Simulation summary

crystal, symmetry, method, remark, "mixing enthalpy (reference states: Pt and Au, both in space group Fm-3m) [meV per atom]"
Pt3Au, Pm-3m, LDA, doubtful: it includes the strain energy of another functional's geometry, 71.27